Compound  Case  Theory  Remark  Quadrupole coupling C_Q of ¹⁷O [MHz]
amorphous InGaZnO4 quenched at 3 K/ps  O atom (bonded to 1 In, 1 Ga and 1 Zn at 1.86 to 2.09 Å), pristine, quenched model 1  r2SCAN with semicore states  such values missed their lab check; a learned potential made the glass  4.96